Relaxed structures from a DFT study of these cases:
- a Si vacancy with added 2 H near the interface of SiO2 on the polar faces of 4H-SiC
- a Si vacancy near the interface of SiO2 on the polar faces of 4H-SiC

They can include metastable forms and reference structures, such as a clean host or a free molecule. Learned potentials proposed many of the starting structures, and made any amorphous part.

A periodic cell (C91H10O63Si119, charge -2), relaxed in r2SCAN:
283
Lattice="11.0972 0 0 -0.4268 11.089 0 -0.8096 0.6209 25.9901" pbc="T T T"
C 4.062 4.619 0.495
C 4.937 1.613 0.619
C 3.172 7.619 0.636
C 7.953 1.036 0.727
C 1.878 2.372 0.747
C 0.966 5.292 0.72
C 6.153 6.853 0.701
C 8.268 9.023 0.692
C 2.312 10.551 0.748
C 10.844 0.103 0.759
C 10.003 3.044 0.776
C 7.026 3.881 0.777
C 9.177 6.059 0.809
C 0.176 8.281 0.796
C 5.3 9.804 0.772
Si 3.625 2.88 1.215
Si 2.751 5.841 1.162
Si 6.587 2.164 1.343
Si 5.732 5.12 1.295
Si 7.847 7.316 1.348
Si 4.875 8.076 1.335
Si 1.889 8.81 1.339
Si 7.026 10.314 1.263
Si 1.452 0.651 1.372
Si 0.597 3.569 1.375
Si 8.729 4.31 1.388
Si -0.232 6.576 1.43
Si 9.974 9.491 1.371
Si 4.029 11.032 1.35
Si 9.625 1.357 1.486
C 3.608 2.885 3.147
C 2.737 5.832 3.116
C 6.579 2.141 3.228
C 5.715 5.102 3.191
C 7.863 7.311 3.228
C 4.866 8.064 3.214
C 1.89 8.797 3.225
C 7.02 10.304 3.183
C 4.021 11.026 3.23
C 1.454 0.659 3.251
C 9.587 1.378 3.32
C 0.604 3.598 3.252
C 8.722 4.348 3.258
C -0.235 6.563 3.281
C 9.985 9.511 3.251
Si 5.293 3.376 3.839
Si 2.327 4.113 3.814
Si 4.433 6.332 3.823
Si 1.482 7.062 3.849
Si 6.578 8.563 3.838
Si 6.155 0.419 3.859
Si 3.17 1.168 3.852
Si 0.195 1.886 3.918
Si 8.283 2.623 3.888
Si 10.431 4.835 3.89
Si 7.423 5.586 3.855
Si 9.567 7.795 3.889
Si 3.591 9.298 3.864
Si 0.602 10.018 3.879
Si 8.71 10.742 3.897
C 6.148 0.407 5.748
C 5.29 3.371 5.735
C 2.321 4.114 5.723
C 7.421 5.587 5.742
C 4.43 6.334 5.721
C 1.471 7.065 5.74
C 6.569 8.557 5.732
C 3.161 1.163 5.752
C 0.179 1.889 5.788
C 8.276 2.622 5.764
C 10.423 4.841 5.765
C 9.563 7.799 5.767
C 3.583 9.296 5.753
C 0.596 10.022 5.769
C 8.702 10.746 5.774
Si 1.457 0.66 6.41
Si 9.557 1.386 6.392
Si 6.563 2.128 6.38
Si 3.589 2.884 6.389
Si 0.618 3.62 6.387
Si 8.707 4.352 6.377
Si 5.705 5.103 6.363
Si 2.738 5.833 6.385
Si -0.238 6.571 6.38
Si 7.842 7.319 6.372
Si 4.859 8.059 6.377
Si 1.881 8.791 6.394
Si 9.986 9.523 6.409
Si 6.992 10.268 6.403
Si 4.012 11.017 6.395
C 8.706 4.349 8.245
C 5.696 5.105 8.236
C -0.241 6.576 8.249
C 7.833 7.326 8.239
C 1.447 0.663 8.294
C 9.55 1.382 8.257
C 6.553 2.121 8.254
C 3.583 2.879 8.28
C 0.616 3.622 8.259
C 2.725 5.831 8.271
C 4.851 8.058 8.258
C 1.869 8.793 8.273
C 9.978 9.527 8.287
C 6.985 10.273 8.286
C 4.003 11.015 8.281
Si 6.963 3.855 8.84
Si 9.134 6.107 8.841
Si 7.846 0.912 8.926
Si 4.852 1.646 8.945
Si 1.88 2.394 8.938
Si 10.013 3.096 8.863
Si 4.001 4.604 8.926
Si 1.02 5.342 8.931
Si 6.128 6.828 8.9
Si 3.147 7.558 8.922
Si 0.163 8.295 8.923
Si 8.262 9.039 8.927
Si 5.275 9.776 8.936
Si 2.301 10.514 8.928
Si -0.696 11.255 8.929
C 10.024 3.078 10.716
C 6.954 3.85 10.68
C 9.129 6.109 10.681
C 7.846 0.922 10.822
C 1.872 2.401 10.837
C 3.999 4.607 10.823
C 1.008 5.338 10.838
C 6.121 6.827 10.775
C 3.137 7.56 10.791
C 0.145 8.29 10.809
C 8.249 9.036 10.819
C 5.27 9.781 10.82
C 2.291 10.517 10.808
C -0.706 11.258 10.818
C 4.846 1.65 10.858
Si 8.703 4.342 11.112
Si 1.437 0.662 11.43
Si 6.572 2.17 11.449
Si 5.735 5.1 11.396
Si -0.304 6.56 11.444
Si 7.83 7.278 11.405
Si 1.859 8.785 11.441
Si 9.962 9.527 11.447
Si 9.551 1.411 11.483
Si 3.568 2.899 11.51
Si 0.571 3.615 11.482
Si 2.727 5.85 11.479
Si 4.847 8.055 11.515
Si 6.97 10.282 11.463
Si 3.993 10.992 11.491
C 8.727 4.293 12.83
C 1.436 0.664 13.28
C 5.78 5.087 13.259
C 7.909 7.153 13.27
C 4.775 8.033 13.316
C 1.817 8.799 13.306
C 9.95 9.542 13.322
C 6.981 10.407 13.329
C 6.579 2.211 13.355
C 0.534 3.612 13.434
C 2.736 5.84 13.375
C -0.34 6.54 13.356
C 3.987 10.986 13.395
C 9.554 1.428 13.465
C 3.547 2.914 13.463
H 7.054 7.716 13.661
H 6.617 9.439 13.701
Si 7.608 5.38 13.793
Si 8.325 2.852 13.891
Si 5.311 3.434 13.949
Si 10.16 4.778 13.875
Si 4.543 6.365 13.908
Si 1.388 7.071 13.922
Si 9.493 7.81 13.93
Si 0.57 10.026 13.911
Si 6.117 0.49 13.962
Si 3.135 1.132 13.963
Si 0.195 1.86 14.017
Si 3.561 9.172 14.002
Si 8.669 10.757 14.004
Si 2.221 4.194 14.058
C 8.678 4.369 15.153
H 1.24 7.145 15.374
O 4.786 6.16 15.541
O 9.251 7.943 15.535
O 6.032 0.6 15.571
O 2.944 1.015 15.594
O 5.504 3.631 15.576
O 3.305 8.95 15.627
O 0.632 10.204 15.557
O 8.632 10.503 15.628
O 0.424 1.646 15.677
O 2.004 4.463 15.687
Si 1.532 0.524 16.24
H 8.644 4.414 16.237
Si 8.433 9.066 16.414
Si 5.206 4.926 16.505
O 6.9 8.706 16.684
Si 6.267 0.946 17.12
H 10.418 1.714 17.058
Si 2.445 5.141 17.105
O 2.506 6.749 17.1
Si 3.188 8.243 17.096
O 7.486 2.012 17.28
O 3.921 4.569 17.425
O 6.327 5.254 17.624
O 4.929 1.673 17.71
O 4.667 8.179 17.688
O 9.211 9.045 17.848
O 1.271 11.486 17.836
O 10.034 1.516 17.926
O 6.204 10.7 17.897
O 2.162 9.078 18.049
Si 5.964 9.069 18.201
O 1.553 4.584 18.345
Si 8.668 2.225 18.36
O 8.893 3.831 18.522
O 9.152 6.514 18.72
Si 1.62 10.312 18.936
Si 8.643 8.044 18.995
O 7.049 8.18 19.11
Si 4.634 2.283 19.179
Si 5.957 5.111 19.233
O 3.055 2.61 19.367
O 5.495 3.591 19.528
Si 8.817 5.13 19.482
Si 1.939 3.719 19.67
H 4.955 6.075 19.676
O 5.1 9.551 19.668
O 8.223 1.539 19.765
O 0.253 10.06 19.766
O 7.326 5.285 20.086
O 2.724 10.654 20.078
O 5.131 1.166 20.226
O 0.58 3.017 20.216
O 9.3 8.511 20.397
Si 4.331 10.68 20.443
O 9.848 4.89 20.706
O 2.462 4.696 20.891
Si -0.861 9.724 20.873
Si 8.733 1.185 21.247
Si -0.466 3.613 21.31
O 9.313 10.998 21.278
O 9.597 2.47 21.754
O 1.072 6.729 21.79
O 4.724 10.559 22.045
O 7.433 0.96 22.214
Si 1.675 5.272 22.183
O -0.127 9.116 22.203
O 0.454 4.229 22.526
Si 0.218 7.667 22.794
Si 5.67 11.485 22.971
O 9.974 6.828 23.217
O 2.565 5.507 23.52
O 5.172 1.488 23.728
O 8.826 4.466 24.093
O 1.153 7.873 24.112
O 4.166 3.682 24.222
O 9.747 2.03 24.33
O 5.102 5.983 24.318
O 3.942 8.178 24.278
O 6.679 8.243 24.285
O 2.382 10.106 24.33
O 8.721 10.363 24.337
O 6.178 10.664 24.273
O -0.003 11.255 24.331
O 2.618 1.585 24.362
Si 9.59 5.882 24.461
Si 3.708 5.154 24.605
Si 4.1 2.168 24.704
Si 5.326 7.509 24.823
Si 2.45 8.555 24.781
Si 7.313 9.675 24.823
Si 1.499 11.317 24.893
Si 9.628 11.624 24.885
Si 8.778 3.127 25.038
O 7.41 2.16 25.315
O -0.103 5.643 25.284
O 8.546 6.76 25.351
H 0.982 3.002 25.642
H 6.247 4.491 25.673
H -0.654 8.856 25.691
H 4.465 10.435 25.668

A periodic cell (C91H10O63Si119, charge -2), relaxed in r2SCAN:
283
Lattice="11.0972 0 0 -0.4268 11.089 0 -0.8096 0.6209 25.9901" pbc="T T T"
C 4.064 4.636 0.501
C 4.936 1.634 0.639
C 3.175 7.626 0.628
C 7.963 1.043 0.73
C 0.974 5.301 0.723
C 6.16 6.863 0.696
C 8.277 9.029 0.693
C 10.853 0.111 0.757
C 1.888 2.382 0.751
C 10.016 3.053 0.778
C 7.035 3.89 0.771
C 9.185 6.067 0.808
C 0.185 8.289 0.795
C 5.307 9.816 0.775
C 2.321 10.56 0.751
Si 3.628 2.897 1.232
Si 2.756 5.853 1.173
Si 6.599 2.175 1.347
Si 5.741 5.13 1.295
Si 4.881 8.086 1.335
Si 1.897 8.818 1.343
Si 7.035 10.322 1.27
Si 1.462 0.661 1.377
Si 0.608 3.579 1.382
Si 8.739 4.318 1.389
Si -0.224 6.585 1.433
Si 7.856 7.322 1.351
Si 9.985 9.499 1.375
Si 4.037 11.042 1.36
Si 9.635 1.365 1.492
C 2.751 5.842 3.119
C 6.595 2.15 3.228
C 3.621 2.897 3.154
C 5.729 5.111 3.189
C 7.876 7.319 3.227
C 4.88 8.072 3.212
C 1.905 8.805 3.225
C 7.035 10.311 3.184
C 4.036 11.035 3.233
C 1.469 0.667 3.251
C 9.603 1.387 3.321
C 0.62 3.607 3.254
C 8.736 4.355 3.256
C -0.221 6.571 3.281
C 10 9.52 3.251
Si 5.31 3.386 3.845
Si 2.341 4.123 3.823
Si 4.449 6.34 3.828
Si 6.592 8.57 3.842
Si 6.171 0.428 3.864
Si 3.186 1.177 3.859
Si 0.211 1.894 3.921
Si 8.299 2.631 3.892
Si 10.446 4.843 3.893
Si 7.439 5.594 3.858
Si 1.497 7.071 3.854
Si 9.582 7.803 3.891
Si 3.607 9.306 3.869
Si 0.618 10.026 3.882
Si 8.726 10.749 3.9
C 6.169 0.415 5.748
C 5.312 3.38 5.736
C 2.343 4.122 5.725
C 7.442 5.594 5.741
C 4.453 6.342 5.722
C 1.493 7.072 5.74
C 6.59 8.564 5.732
C 3.183 1.171 5.754
C 0.201 1.895 5.787
C 8.296 2.629 5.763
C 10.443 4.847 5.763
C 9.584 7.806 5.765
C 3.606 9.303 5.754
C 0.619 10.029 5.767
C 8.723 10.753 5.772
Si 1.48 0.667 6.412
Si 9.579 1.393 6.394
Si 6.584 2.136 6.386
Si 3.612 2.891 6.394
Si 0.64 3.626 6.388
Si 8.727 4.358 6.38
Si 5.728 5.11 6.37
Si 2.762 5.841 6.388
Si -0.217 6.577 6.379
Si 7.863 7.327 6.376
Si 4.884 8.066 6.384
Si 1.905 8.798 6.397
Si 10.008 9.53 6.41
Si 7.014 10.276 6.409
Si 4.037 11.024 6.402
C 8.73 4.354 8.243
C 5.725 5.112 8.241
C -0.214 6.581 8.243
C 7.86 7.332 8.239
C 1.477 0.669 8.29
C 9.577 1.389 8.252
C 6.578 2.128 8.253
C 3.612 2.885 8.283
C 0.643 3.627 8.256
C 2.756 5.838 8.271
C 4.883 8.064 8.264
C 1.901 8.798 8.271
C 10.006 9.534 8.282
C 7.012 10.28 8.285
C 4.033 11.02 8.284
Si 6.99 3.857 8.85
Si 9.161 6.112 8.838
Si 7.872 0.919 8.933
Si 1.908 2.399 8.937
Si 10.038 3.102 8.862
Si 4.032 4.61 8.93
Si 1.052 5.346 8.923
Si 6.159 6.834 8.912
Si 3.18 7.565 8.928
Si 0.194 8.301 8.916
Si 8.289 9.047 8.931
Si 2.33 10.52 8.929
Si -0.668 11.264 8.924
Si 4.882 1.65 8.953
Si 5.309 9.783 8.951
C 10.054 3.087 10.712
C 6.982 3.85 10.69
C 9.163 6.11 10.674
C 7.876 0.923 10.811
C 1.906 2.405 10.834
C 4.036 4.61 10.826
C 1.048 5.338 10.822
C 6.161 6.832 10.791
C 3.178 7.565 10.798
C 0.185 8.293 10.794
C 8.287 9.04 10.811
C 5.306 9.784 10.829
C 2.323 10.521 10.806
C -0.672 11.269 10.806
C 4.878 1.651 10.866
Si 8.732 4.347 11.113
Si 1.469 0.667 11.426
Si 5.772 5.103 11.409
Si -0.261 6.558 11.416
Si 7.878 7.291 11.41
Si 1.893 8.79 11.436
Si 9.997 9.536 11.421
Si 9.574 1.416 11.475
Si 6.611 2.158 11.467
Si 3.603 2.9 11.512
Si 0.602 3.618 11.471
Si 2.763 5.852 11.471
Si 4.892 8.066 11.535
Si 7.008 10.272 11.531
Si 4.029 10.99 11.496
C 8.751 4.307 12.832
C 1.473 0.673 13.28
C 5.812 5.09 13.281
C -0.284 6.529 13.314
C 7.967 7.172 13.282
C 4.798 8.028 13.342
C 1.848 8.802 13.306
C 9.998 9.556 13.28
C 7.036 10.385 13.323
C 9.601 1.447 13.446
C 6.607 2.197 13.389
C 0.569 3.618 13.421
C 2.769 5.834 13.366
C 4.017 10.981 13.398
C 3.581 2.916 13.467
H 7.144 7.819 13.609
Si 7.644 5.399 13.803
Si 6.198 0.4 13.945
Si 8.359 2.851 13.882
Si 10.197 4.781 13.859
Si 4.561 6.361 13.906
Si 1.426 7.067 13.897
Si 9.587 7.816 13.868
Si 0.597 10.036 13.894
Si 8.668 10.761 13.928
Si 3.174 1.133 13.962
Si 0.22 1.87 13.998
Si 5.348 3.424 13.959
Si 2.249 4.193 14.041
Si 3.586 9.178 13.995
C 8.724 4.375 15.152
H 1.269 7.131 15.348
H 6.532 8.75 15.329
O 9.549 7.964 15.501
O 0.662 10.213 15.549
O 6.045 0.481 15.581
O 2.962 1.028 15.602
O 5.504 3.627 15.601
O 4.766 6.169 15.558
O 3.327 8.953 15.647
O 8.749 10.536 15.584
O 0.432 1.665 15.671
O 2.011 4.472 15.676
O 7.033 8.531 16.131
Si 1.536 0.545 16.216
H 8.703 4.421 16.238
Si 8.574 9.052 16.219
Si 5.187 4.928 16.505
Si 6.212 0.821 17.121
H 10.391 1.725 17.058
Si 2.424 5.143 17.094
O 2.473 6.758 17.126
Si 3.11 8.259 17.093
O 7.441 1.857 17.321
O 3.9 4.575 17.437
O 6.287 5.278 17.645
O 4.883 1.547 17.734
O 4.571 8.219 17.789
O 9.002 9.024 17.776
O 1.234 11.509 17.829
O 10.02 1.562 17.941
O 6.066 10.518 17.911
O 2.112 9.101 18.072
O 1.518 4.598 18.333
Si 8.616 2.19 18.371
O 8.751 3.808 18.543
Si 5.636 9.114 18.593
O 8.999 6.518 18.716
Si 8.484 8.046 18.943
Si 1.512 10.331 18.928
O 6.873 8.16 19.012
Si 4.569 2.256 19.152
Si 5.887 5.078 19.234
O 2.999 2.612 19.327
O 5.477 3.534 19.475
Si 8.712 5.12 19.487
Si 1.891 3.727 19.653
H 4.854 6 19.699
O 0.115 10.039 19.692
O 8.183 1.484 19.773
O 4.919 9.553 19.98
O 7.232 5.283 20.124
O 2.556 10.678 20.147
O 0.528 3.034 20.203
O 5.011 1.177 20.27
O 9.098 8.587 20.335
Si 4.111 10.77 20.635
O 9.792 4.905 20.673
Si -0.969 9.719 20.838
O 2.436 4.68 20.886
Si 8.687 1.192 21.268
Si -0.517 3.635 21.296
O 9.277 11.015 21.316
O 9.533 2.5 21.74
O 1.057 6.729 21.764
O -0.205 9.07 22.121
O 7.371 0.953 22.211
Si 1.653 5.273 22.177
O 4.541 10.686 22.204
O 0.411 4.248 22.505
Si 0.199 7.662 22.77
Si 5.637 11.537 23.052
O 9.968 6.817 23.207
O 2.537 5.529 23.512
O 5.23 1.579 23.827
O 8.838 4.466 24.095
O 1.144 7.914 24.069
O 4.103 3.704 24.219
O 9.773 2.038 24.318
O 5.085 5.992 24.31
O 3.939 8.183 24.269
O 6.677 8.253 24.276
O 2.389 10.115 24.331
O 8.714 10.38 24.33
O 6.169 10.662 24.293
O 0.005 11.246 24.329
O 2.631 1.581 24.36
Si 9.595 5.885 24.468
Si 3.681 5.182 24.609
Si 4.082 2.207 24.747
Si 5.324 7.516 24.822
Si 2.446 8.562 24.774
Si 7.317 9.678 24.832
Si 1.504 11.32 24.902
Si 9.637 11.63 24.886
Si 8.803 3.128 25.044
O 7.449 2.147 25.319
O -0.091 5.667 25.281
O 8.547 6.765 25.348
H 0.996 3.014 25.646
H 6.257 4.498 25.667
H -0.644 8.863 25.691
H 4.466 10.447 25.672

A periodic cell (C91H10O63Si119, charge -1, net moment 1 μB), relaxed in r2SCAN:
283
Lattice="11.0972 0 0 -0.4268 11.089 0 -0.8096 0.6209 25.9901" pbc="T T T"
C 4.06 4.632 0.499
C 4.932 1.63 0.638
C 3.172 7.622 0.628
C 7.959 1.038 0.728
C 1.884 2.378 0.749
C 0.971 5.297 0.721
C 6.157 6.859 0.696
C 8.274 9.024 0.694
C 2.317 10.556 0.749
C 10.849 0.108 0.755
C 10.012 3.048 0.776
C 7.031 3.886 0.77
C 9.181 6.063 0.807
C 0.182 8.285 0.794
C 5.303 9.811 0.774
Si 3.624 2.893 1.227
Si 2.752 5.849 1.167
Si 6.594 2.171 1.343
Si 5.737 5.126 1.291
Si 7.853 7.318 1.348
Si 4.878 8.082 1.331
Si 1.894 8.814 1.339
Si 7.031 10.317 1.265
Si 1.458 0.657 1.372
Si 0.604 3.575 1.377
Si 8.735 4.313 1.385
Si -0.227 6.581 1.429
Si 9.981 9.495 1.371
Si 4.032 11.038 1.355
Si 9.631 1.361 1.488
C 2.747 5.838 3.119
C 6.59 2.146 3.227
C 3.616 2.892 3.153
C 5.725 5.106 3.188
C 7.872 7.314 3.227
C 4.875 8.067 3.211
C 1.901 8.8 3.224
C 9.996 9.516 3.25
C 7.03 10.307 3.183
C 4.031 11.031 3.232
C 1.465 0.663 3.25
C 9.598 1.383 3.321
C 0.615 3.603 3.253
C 8.732 4.351 3.255
C -0.226 6.567 3.28
Si 5.305 3.381 3.839
Si 2.336 4.119 3.817
Si 4.444 6.336 3.821
Si 1.492 7.067 3.848
Si 6.588 8.566 3.835
Si 6.167 0.423 3.858
Si 3.18 1.173 3.853
Si 0.206 1.89 3.916
Si 8.294 2.627 3.886
Si 10.441 4.838 3.888
Si 7.434 5.589 3.852
Si 9.578 7.799 3.886
Si 3.602 9.302 3.862
Si 0.614 10.021 3.876
Si 8.722 10.746 3.894
C 6.163 0.411 5.747
C 5.306 3.375 5.736
C 2.336 4.118 5.725
C 7.436 5.59 5.74
C 4.447 6.337 5.721
C 1.487 7.067 5.739
C 6.584 8.56 5.73
C 3.177 1.167 5.752
C 0.195 1.891 5.786
C 8.291 2.625 5.763
C 10.437 4.843 5.763
C 9.578 7.802 5.764
C 3.601 9.298 5.753
C 0.614 10.025 5.766
C 8.718 10.749 5.771
Si 1.474 0.663 6.404
Si 9.573 1.389 6.387
Si 6.579 2.132 6.378
Si 3.606 2.886 6.386
Si 0.633 3.622 6.382
Si 8.721 4.354 6.374
Si 5.723 5.106 6.362
Si 2.755 5.837 6.38
Si -0.223 6.572 6.373
Si 7.858 7.322 6.367
Si 4.878 8.061 6.373
Si 1.899 8.793 6.388
Si 10.002 9.526 6.402
Si 7.009 10.272 6.399
Si 4.03 11.02 6.391
C 8.723 4.351 8.244
C 5.719 5.108 8.24
C -0.222 6.577 8.243
C 7.854 7.328 8.236
C 1.47 0.665 8.289
C 9.571 1.386 8.252
C 6.572 2.123 8.253
C 3.605 2.88 8.281
C 0.636 3.622 8.255
C 2.749 5.833 8.27
C 4.877 8.059 8.262
C 1.894 8.794 8.271
C 10.001 9.53 8.28
C 7.007 10.275 8.283
C 4.026 11.016 8.282
Si 6.985 3.853 8.842
Si 9.152 6.109 8.837
Si 7.867 0.915 8.921
Si 4.875 1.647 8.944
Si 1.901 2.396 8.929
Si 10.03 3.099 8.858
Si 4.025 4.604 8.92
Si 1.042 5.341 8.915
Si 6.158 6.828 8.899
Si 3.172 7.559 8.911
Si 0.185 8.296 8.908
Si 8.286 9.04 8.919
Si 5.302 9.781 8.929
Si 2.323 10.517 8.92
Si -0.674 11.26 8.917
C 10.043 3.085 10.715
C 6.975 3.845 10.688
C 9.147 6.113 10.676
C 7.869 0.92 10.813
C 1.898 2.402 10.832
C 4.027 4.604 10.822
C 1.038 5.335 10.82
C 6.152 6.829 10.789
C 3.162 7.558 10.8
C 0.175 8.289 10.793
C 8.283 9.039 10.804
C 5.298 9.778 10.823
C 2.316 10.518 10.805
C -0.679 11.267 10.804
C 4.871 1.645 10.867
Si 8.723 4.351 11.113
Si 1.46 0.667 11.42
Si 5.764 5.092 11.396
Si -0.276 6.554 11.414
Si 7.862 7.305 11.446
Si 4.866 8.052 11.446
Si 1.876 8.791 11.424
Si 9.993 9.535 11.415
Si 9.57 1.415 11.472
Si 6.602 2.156 11.46
Si 3.593 2.895 11.505
Si 0.592 3.615 11.466
Si 2.75 5.837 11.456
Si 7.011 10.267 11.48
Si 4.016 10.99 11.487
C 8.738 4.306 12.835
C 1.467 0.671 13.277
C 5.806 5.074 13.271
C -0.281 6.524 13.313
C 7.987 7.173 13.282
C 4.782 8.028 13.334
C 1.844 8.793 13.3
C 10.002 9.551 13.278
C 7.039 10.404 13.298
C 6.605 2.18 13.388
C 0.561 3.618 13.421
C 2.773 5.844 13.36
C 4.006 10.975 13.406
C 9.585 1.438 13.452
C 3.575 2.915 13.466
H 5.777 8.381 13.627
Si 7.636 5.43 13.808
Si 8.35 2.857 13.895
Si 10.186 4.787 13.861
Si 4.543 6.294 13.912
Si 1.414 7.062 13.904
Si 9.575 7.812 13.871
Si 0.59 10.039 13.895
Si 8.694 10.742 13.949
Si 6.17 0.408 13.969
Si 3.158 1.14 13.967
Si 0.214 1.868 14.003
Si 5.342 3.412 13.961
Si 2.24 4.189 14.045
Si 3.518 9.215 14.022
C 8.712 4.386 15.157
H 6.816 8.135 15.321
H 1.277 7.135 15.354
O 9.609 7.953 15.507
O 0.664 10.211 15.546
O 6.04 0.47 15.591
O 2.956 1.026 15.603
O 5.503 3.629 15.597
O 4.807 6.181 15.55
O 8.733 10.492 15.59
O 0.429 1.661 15.67
O 2.009 4.483 15.671
O 3.331 8.955 15.654
Si 1.531 0.543 16.228
H 8.695 4.432 16.243
O 7.097 8.433 16.193
Si 8.623 9.007 16.253
Si 5.199 4.926 16.514
Si 6.225 0.805 17.138
H 10.399 1.749 17.077
Si 2.42 5.145 17.099
O 2.48 6.76 17.112
Si 3.115 8.26 17.115
O 7.451 1.846 17.315
O 3.9 4.582 17.421
O 6.295 5.28 17.648
O 4.892 1.522 17.745
O 4.582 8.215 17.786
O 9.035 9.028 17.808
O 1.23 11.502 17.834
O 10.022 1.554 17.949
O 6.097 10.492 17.898
O 2.115 9.105 18.078
O 1.519 4.597 18.332
Si 8.617 2.185 18.38
O 8.751 3.804 18.536
Si 5.646 9.106 18.605
O 9.004 6.513 18.717
Si 1.508 10.33 18.945
Si 8.495 8.039 18.965
O 6.884 8.159 19.028
Si 4.573 2.248 19.158
Si 5.898 5.073 19.243
O 3.005 2.615 19.311
O 5.486 3.527 19.457
Si 8.722 5.113 19.489
Si 1.894 3.724 19.657
H 4.86 5.991 19.701
O 0.112 10.03 19.698
O 8.177 1.478 19.775
O 4.912 9.56 19.972
O 7.242 5.275 20.127
O 0.534 3.025 20.2
O 2.553 10.68 20.156
O 5.008 1.178 20.284
O 9.107 8.57 20.359
Si 4.108 10.77 20.647
O 9.804 4.896 20.668
O 2.439 4.679 20.882
Si -0.967 9.712 20.855
Si 8.684 1.186 21.273
Si -0.51 3.626 21.298
O 9.273 11.008 21.317
O 9.535 2.494 21.735
O 1.055 6.724 21.762
O -0.195 9.071 22.133
O 7.369 0.949 22.213
Si 1.656 5.271 22.177
O 4.546 10.674 22.21
O 0.418 4.239 22.504
Si 0.2 7.655 22.775
Si 5.637 11.533 23.058
O 9.966 6.812 23.206
O 2.539 5.529 23.509
O 5.226 1.575 23.825
O 8.834 4.462 24.092
O 1.144 7.901 24.074
O 4.1 3.7 24.217
O 9.766 2.033 24.315
O 5.086 5.987 24.31
O 3.938 8.179 24.269
O 6.676 8.248 24.274
O 2.384 10.108 24.328
O 8.713 10.373 24.329
O 6.168 10.66 24.3
O 0.001 11.243 24.327
O 2.627 1.576 24.358
Si 9.59 5.88 24.466
Si 3.681 5.178 24.606
Si 4.078 2.203 24.744
Si 5.323 7.511 24.82
Si 2.445 8.557 24.773
Si 7.317 9.672 24.832
Si 1.5 11.315 24.898
Si 9.633 11.626 24.883
Si 8.798 3.124 25.04
O 7.444 2.143 25.318
O -0.096 5.659 25.28
O 8.544 6.762 25.348
H 0.992 3.01 25.644
H 6.253 4.494 25.666
H -0.647 8.859 25.689
H 4.461 10.442 25.672
